Simulation summary

Q: What does DFT (r2SCAN) give for the Cu$_{Hf}$ defect in ordered Hf$_{0.5}$Zr$_{0.5}$O$_{2}$ [P$\bar{1}$] (alloy with ordered site occupancies) (remark: the spin is unsure)?
A: The unpaired-electron count n$_{unp}$ at a net charge of +3 is 0.0, the unpaired-electron count n$_{unp}$ at a net charge of +1 is 0.0, the unpaired-electron count n$_{unp}$ at a net charge of -2 is 1, the unpaired-electron count n$_{unp}$ at a net charge of -3 is 0.0 and the Cu local moment for q = -2 (PAW sphere) is 0.65 Bohr magnetons.

Q: What does DFT (r2SCAN) give for the Cd$_{Zr}$ defect in ferroelectric orthorhombic ZrO$_{2}$?
A: The unpaired-electron count n$_{unp}$ at a net charge of 0 is 0.0, the unpaired-electron count n$_{unp}$ at a net charge of -1 is 1, the unpaired-electron count n$_{unp}$ at a net charge of -2 is 0.0 and the Cd local moment for q = -1 (PAW sphere) is 0.07 Bohr magnetons.

Q: What does DFT (r2SCAN) give for the Cu$_{i}$ defect in polar orthorhombic HfO$_{2}$ [Pca2$_{1}$] (remark: the spin is unsure; a lower state may be missing)?
A: The unpaired-electron count n$_{unp}$ at a net charge of +3 is 0.0, the unpaired-electron count n$_{unp}$ at a net charge of +2 is 1, the unpaired-electron count n$_{unp}$ at a net charge of +1 is 0.0, the unpaired-electron count n$_{unp}$ at a net charge of -1 is 0.0 and the Cu local moment for q = +2 (PAW sphere) is 0.55 Bohr magnetons.

Task: estimate the DFT (r2SCAN) result for the Li$_{Si}$ defect in β-Si$_{3}$N$_{4}$ [P6$_{3}$/m] (remark: the spin is unsure).
Answer: unpaired-electron count n$_{unp}$ at a net charge of +3 0.0, unpaired-electron count n$_{unp}$ at a net charge of 0 3, unpaired-electron count n$_{unp}$ at a net charge of -1 2, unpaired-electron count n$_{unp}$ at a net charge of -2 1, unpaired-electron count n$_{unp}$ at a net charge of -3 0.0 and Li local moment for q = 0 (PAW sphere) -0.01 Bohr magnetons

Q: What does DFT (r2SCAN) give for interstitial Cu in rutile SnO2 [P42/mnm] (remark: the spin is unsure; a lower state may be missing)?
A: The unpaired-electron count n$_{unp}$ at a net charge of +2 is 1, the unpaired-electron count n$_{unp}$ at a net charge of +1 is 0.0 and the Cu local moment for q = +2 (PAW sphere) is 0.62 Bohr magnetons.

Task: estimate the r²SCAN+rVV10 result for the Sn$_{Hf}$ defect in 1T-HfS$_{2}$ [P$\bar{3}$m1].
Answer: unpaired-electron count n$_{unp}$ at a net charge of 0 0.0, unpaired-electron count n$_{unp}$ at a net charge of -1 1, unpaired-electron count n$_{unp}$ at a net charge of -2 0.0 and Sn local moment for q = -1 (PAW sphere) 0.19 Bohr magnetons

Task: estimate the DFT (r2SCAN) result for the Fe$_{i}$ defect in ZnO (remark: a lower state may be missing).
Answer: unpaired-electron count n$_{unp}$ at a net charge of +3 5, unpaired-electron count n$_{unp}$ at a net charge of +2 4, unpaired-electron count n$_{unp}$ at a net charge of +1 3, Fe local moment for q = +3 (PAW sphere) 3.94 Bohr magnetons, Fe local moment for q = +2 (PAW sphere) 3.49 Bohr magnetons and Fe local moment for q = +1 (PAW sphere) 2.98 Bohr magnetons

Q: What does DFT (r2SCAN) give for a vanadium dopant on a Zn site in ZnInGaO$_{4}$ [R3m]?
A: The unpaired-electron count n$_{unp}$ at a net charge of +3 is 0.0, the unpaired-electron count n$_{unp}$ at a net charge of +2 is 1, the unpaired-electron count n$_{unp}$ at a net charge of +1 is 2, the V local moment for q = +2 (PAW sphere) is 0.96 Bohr magnetons and the V local moment for q = +1 (PAW sphere) is 1.83 Bohr magnetons.

Q: What does DFT (r2SCAN) give for vanadium (V, which isn't a vacancy) on Ga's site in wurtzite GaN [P63mc]?
A: The unpaired-electron count n$_{unp}$ at a net charge of +2 is 0.0, the unpaired-electron count n$_{unp}$ at a net charge of +1 is 1, the unpaired-electron count n$_{unp}$ at a net charge of 0 is 2, the V local moment for q = +1 (PAW sphere) is 0.96 Bohr magnetons and the V local moment for q = 0 (PAW sphere) is 1.80 Bohr magnetons.

Task: estimate the DFT (r2SCAN) result for the Re$_{Si}$ defect in alpha-quartz SiO$_{2}$ [P3$_{2}$21] (remark: the spin is unsure).
Answer: unpaired-electron count n$_{unp}$ at a net charge of +2 1, unpaired-electron count n$_{unp}$ at a net charge of +1 2, unpaired-electron count n$_{unp}$ at a net charge of 0 1, unpaired-electron count n$_{unp}$ at a net charge of -1 2, unpaired-electron count n$_{unp}$ at a net charge of -2 3 and Re local moment for q = +2 (PAW sphere) 0.70 Bohr magnetons

Q: What does r²SCAN+rVV10 give for the O$_{N}$ defect in h-BN?
A: The unpaired-electron count n$_{unp}$ at a net charge of +1 is 0.0, the unpaired-electron count n$_{unp}$ at a net charge of 0 is 1 and the unpaired-electron count n$_{unp}$ at a net charge of -1 is 0.0.

Q: What does DFT (r2SCAN) give for the Fe$_{i}$ defect in ordered Ge$_{0.25}$Si$_{0.75}$ [P$\bar{4}$m2] (alloy with ordered site occupancies) (remark: a lower state may be missing)?
A: The unpaired-electron count n$_{unp}$ at a net charge of +1 is 3, the unpaired-electron count n$_{unp}$ at a net charge of 0 is 2, the Fe local moment for q = +1 (PAW sphere) is 2.55 Bohr magnetons and the Fe local moment for q = 0 (PAW sphere) is 2.05 Bohr magnetons.

Task: estimate the DFT (r2SCAN) result for the Na$_{i}$ defect in hexagonal La$_{2}$O$_{3}$ [P$\bar{3}$m1] (remark: a lower state may be missing).
Answer: unpaired-electron count n$_{unp}$ at a net charge of +1 0.0 and unpaired-electron count n$_{unp}$ at a net charge of 0 1

Q: What does DFT (r2SCAN) give for the Mo$_{Ga}$ defect in GaAs (remark: the spin is unsure)?
A: The unpaired-electron count n$_{unp}$ at a net charge of +1 is 2, the unpaired-electron count n$_{unp}$ at a net charge of -1 is 0.0 and the Mo local moment for q = +1 (PAW sphere) is 1.72 Bohr magnetons.

Q: What does r²SCAN+rVV10 give for Zr on W's site in 2H-WS2 [P63/mmc] (remark: the spin is unsure)?
A: The unpaired-electron count n$_{unp}$ at a net charge of 0 is 0.0, the unpaired-electron count n$_{unp}$ at a net charge of -1 is 1, the unpaired-electron count n$_{unp}$ at a net charge of -2 is 0.0 and the Zr local moment for q = -1 (PAW sphere) is 0.08 Bohr magnetons.

Q: What does DFT (r2SCAN) give for the Zr$_{Y}$ defect in YAl$_{3}$N$_{4}$ [Cm] (alloy with ordered site occupancies)?
A: The unpaired-electron count n$_{unp}$ at a net charge of +1 is 0.0 and the unpaired-electron count n$_{unp}$ at a net charge of 0 is 1.

Task: estimate the DFT (r2SCAN) result for the Cr$_{i}$ defect in AlAs (remark: a lower state may be missing).
Answer: unpaired-electron count n$_{unp}$ at a net charge of +2 4, unpaired-electron count n$_{unp}$ at a net charge of +1 5, Cr local moment for q = +2 (PAW sphere) 3.29 Bohr magnetons and Cr local moment for q = +1 (PAW sphere) 3.53 Bohr magnetons

Task: estimate the DFT (r2SCAN) result for the Fe$_{Si}$ defect in zinc blende Ge$_{0.5}$Si$_{0.5}$.
Answer: unpaired-electron count n$_{unp}$ at a net charge of 0 4 and Fe local moment for q = 0 (PAW sphere) 3.24 Bohr magnetons

Task: estimate the DFT (r2SCAN) result for the H$_{P}$ defect in zinc blende BP [F$\bar{4}$3m].
Answer: unpaired-electron count n$_{unp}$ at a net charge of +2 0.0, unpaired-electron count n$_{unp}$ at a net charge of +1 1, unpaired-electron count n$_{unp}$ at a net charge of 0 0.0, unpaired-electron count n$_{unp}$ at a net charge of -1 1, H local moment for q = +1 (PAW sphere) 0.02 Bohr magnetons and H local moment for q = -1 (PAW sphere) 0.00 Bohr magnetons

Q: What does DFT (r2SCAN) give for the Mo$_{i}$ defect in trigonal LiNbO$_{3}$ (remark: the spin is unsure; a lower state may be missing; the guest may have taken a host atom's site)?
A: The unpaired-electron count n$_{unp}$ at a net charge of +6 is 0.0, the unpaired-electron count n$_{unp}$ at a net charge of +5 is 1, the unpaired-electron count n$_{unp}$ at a net charge of +4 is 2, the unpaired-electron count n$_{unp}$ at a net charge of +3 is 3, the Mo local moment for q = +5 (PAW sphere) is 0.79 Bohr magnetons and the Mo local moment for q = +4 (PAW sphere) is 1.56 Bohr magnetons.

Q: What does DFT (r2SCAN) give for As on Ca's site in CaF2 [Fm-3m]?
A: The unpaired-electron count n$_{unp}$ at a net charge of -4 is 1.

Task: estimate the DFT (r2SCAN) result for the Ta$_{i}$ defect in cubic BAs [F$\bar{4}$3m] (remark: the spin is unsure; a lower state may be missing).
Answer: unpaired-electron count n$_{unp}$ at a net charge of +2 1, unpaired-electron count n$_{unp}$ at a net charge of +1 0.0, unpaired-electron count n$_{unp}$ at a net charge of 0 1, unpaired-electron count n$_{unp}$ at a net charge of -1 0.0, Ta local moment for q = +2 (PAW sphere) 0.27 Bohr magnetons and Ta local moment for q = 0 (PAW sphere) 0.23 Bohr magnetons

Q: What does r²SCAN+rVV10 give for K on Mo's site in 2H-MoS2 [P63/mmc] (remark: a lower state may be missing; the spin is unsure)?
A: The unpaired-electron count n$_{unp}$ at a net charge of -2 is 1, the unpaired-electron count n$_{unp}$ at a net charge of -3 is 0.0 and the K local moment for q = -2 (PAW sphere) is 0.02 Bohr magnetons.

Task: estimate the DFT (r2SCAN) result for interstitial Mg in rutile TiO2 [P42/mnm] (remark: a lower state may be missing).
Answer: unpaired-electron count n$_{unp}$ at a net charge of +2 0.0 and unpaired-electron count n$_{unp}$ at a net charge of +1 1